Calculations on a neutral In vacancy (site 3 of 3) in InGaAs2 in P3m1 (36-atom cell) with PBEsol yield a mean outward shift of the defect site's first shell of neighbours of -0.440 Å and a largest shift of a host atom of 0.501 Å. Calculations on a neutral Al-on-As antisite (site 1 of 6) in In5AlAs6 in P1 (36-atom cell) with r2SCAN yield a mean outward shift of the defect site's first shell of neighbours of 0.030 Å and a largest shift of a host atom of 0.146 Å. With r2SCAN, we obtain for neutral Ga on the As site (next to 3 Ga and 1 In) in As3 Ga2 In4 P3 in #1 (24-atom cell) a mean outward shift of the defect site's first shell of neighbours of 0.010 Å and a largest shift of a host atom of 0.084 Å. Calculations on a neutral Ta-site vacancy (site 2 of 2) in N2 Ta1 W1 in #25 (24-atom cell) with r2SCAN yield a mean outward shift of the defect site's first shell of neighbours of 0.103 Å and a largest shift of a host atom of 0.119 Å. With PBEsol, we obtain for a neutral Li vacancy in LiAlO2 in P41212 (32-atom cell) a mean outward shift of the defect site's first shell of neighbours of 0.130 Å and a largest shift of a host atom of 0.150 Å. Calculations on a neutral C-site vacancy in V2AlC MAX phase in #194 (32-atom cell) with r2SCAN yield a mean outward shift of the defect site's first shell of neighbours of -0.002 Å and a largest shift of a host atom of 0.018 Å. With r2SCAN, we obtain for a neutral Ag vacancy in NaAgSe in P4/nmm (24-atom cell) a mean outward shift of the defect site's first shell of neighbours of 0.027 Å and a largest shift of a host atom of 0.273 Å. Calculations on neutral In on the Ga site (site 1 of 3) in Al2 Ga3 In1 N6 in #156 (36-atom cell) with PBEsol yield a mean outward shift of the defect site's first shell of neighbours of 0.158 Å and a largest shift of a host atom of 0.162 Å. With PBE+D3(BJ), we obtain for a neutral Se-on-Ga antisite (next to 1 Ga and 3 Te) in Ga2TeSe in P-3m1 (32-atom cell) a mean outward shift of the defect site's first shell of neighbours of 0.257 Å and a largest shift of a host atom of 1.335 Å. With PBEsol, we obtain for a neutral N-site vacancy (next to 2 Sc and 4 Y) in In1 N5 Sc2 Y2 in #12 (30-atom cell) a mean outward shift of the defect site's first shell of neighbours of 0.075 Å and a largest shift of a host atom of 0.128 Å. With PBEsol, we obtain for a neutral Nb vacancy in NbCu2 in Fd-3m (24-atom cell) a mean outward shift of the defect site's first shell of neighbours of -0.012 Å and a largest shift of a host atom of 0.067 Å. With PBE, we obtain for neutral Ga on the Zn site in defect chalcopyrite ZnGa2Te4 in #82 (35-atom cell) a mean outward shift of the defect site's first shell of neighbours of 0.030 Å and a largest shift of a host atom of 0.043 Å. Calculations on a neutral O vacancy (site 1 of 3) in ZrTi3O8 in C222 (36-atom cell) with PBE yield a mean outward shift of the defect site's first shell of neighbours of 0.257 Å and a largest shift of a host atom of 0.282 Å. With r2SCAN, we obtain for a neutral O vacancy (5-fold site) in NaMgBO3 in C2/c (36-atom cell) a mean outward shift of the defect site's first shell of neighbours of -0.179 Å and a largest shift of a host atom of 0.179 Å. With PBEsol, we obtain for a neutral Yb-on-Tl antisite in YbTlSSe in R3m (28-atom cell) a mean outward shift of the defect site's first shell of neighbours of -0.180 Å and a largest shift of a host atom of 0.195 Å. With PBEsol, we obtain for a neutral Si-site vacancy (site 2 of 2) in Ge1 O8 Si3 in #81 (24-atom cell) a mean outward shift of the defect site's first shell of neighbours of 0.085 Å and a largest shift of a host atom of 0.201 Å. Calculations on a neutral S vacancy (next to 2 Se) in SeS in P2 (24-atom cell) with PBE+D3(BJ) yield a mean outward shift of the defect site's first shell of neighbours of -0.416 Å and a largest shift of a host atom of 0.431 Å. With PBEsol, we obtain for a neutral P-site vacancy in wurtzite InP (36-atom cell) a mean outward shift of the defect site's first shell of neighbours of -0.254 Å and a largest shift of a host atom of 0.322 Å. With PBEsol, we obtain for a neutral N-site vacancy (next to 1 Ga and 3 In) in Ga1 In1 N2 in #156 (under +1.5% of biaxial strain in the (0001) plane (on the ordered crystal's own axes), 32-atom cell) a mean outward shift of the defect site's first shell of neighbours of -0.043 Å and a largest shift of a host atom of 0.167 Å. With PBE, we obtain for a neutral Cu-site vacancy in Cu1 S2 Sc1 in #156 (36-atom cell) a mean outward shift of the defect site's first shell of neighbours of 0.016 Å and a largest shift of a host atom of 0.053 Å. Calculations on neutral Cu on the Se site in Cu3 Se2 in #8 (30-atom cell) with PBEsol yield a mean outward shift of the defect site's first shell of neighbours of 0.001 Å and a largest shift of a host atom of 0.210 Å. With PBEsol, we obtain for a neutral Te-site vacancy (next to 1 Cd and 3 Mg) in Cd1 Mg3 Se1 Te3 in #25 (32-atom cell) a mean outward shift of the defect site's first shell of neighbours of -0.339 Å and a largest shift of a host atom of 1.073 Å. Calculations on a neutral Cu-on-Ga antisite in Cu2AlGaO4 in P-3m1 (32-atom cell) with PBE yield a mean outward shift of the defect site's first shell of neighbours of 0.032 Å and a largest shift of a host atom of 0.032 Å. With PBEsol, we obtain for a neutral Zn-site vacancy in Al1 Sc2 Zn1 in #225 (32-atom cell) a mean outward shift of the defect site's first shell of neighbours of -0.075 Å and a largest shift of a host atom of 0.075 Å. With PBEsol, we obtain for a neutral P-on-W antisite in WP in P-6m2 (36-atom cell) a mean outward shift of the defect site's first shell of neighbours of -0.034 Å and a largest shift of a host atom of 0.115 Å. With PBEsol, we obtain for a neutral C-site vacancy in C1 Nb1 Ti1 in #156 (27-atom cell) a mean outward shift of the defect site's first shell of neighbours of 0.071 Å and a largest shift of a host atom of 0.105 Å. With PBEsol, we obtain for neutral S on the Cd site in hawleyite (CdS) (32-atom cell) a mean outward shift of the defect site's first shell of neighbours of -0.021 Å. Calculations on neutral W on the Mo site in Mo1 N4 Ta1 W2 in #156 (32-atom cell) with PBE yield a mean outward shift of the defect site's first shell of neighbours of -0.017 Å and a largest shift of a host atom of 0.018 Å. Calculations on a neutral Cs-site vacancy in Cl1 Cs2 F1 in #166 (under -1.2% of biaxial strain in the (0001) plane (on the ordered crystal's own axes), 28-atom cell) with PBEsol yield a mean outward shift of the defect site's first shell of neighbours of 0.269 Å and a largest shift of a host atom of 0.352 Å. Calculations on a neutral Ir-site vacancy in Co1 Ir1 Ru1 in #156 (27-atom cell) with LDA yield a mean outward shift of the defect site's first shell of neighbours of -0.022 Å and a largest shift of a host atom of 0.063 Å. Calculations on a neutral W vacancy (next to 2 Se and 4 Te) in WMoSe3Te in Imm2 (24-atom cell) with PBE+D3(BJ) yield a mean outward shift of the defect site's first shell of neighbours of -0.105 Å and a largest shift of a host atom of 0.133 Å. With r2SCAN, we obtain for a neutral Al-site vacancy (site 3 of 3) in Al3 As2 In3 N4 in #156 (36-atom cell) a mean outward shift of the defect site's first shell of neighbours of -0.315 Å and a largest shift of a host atom of 0.362 Å.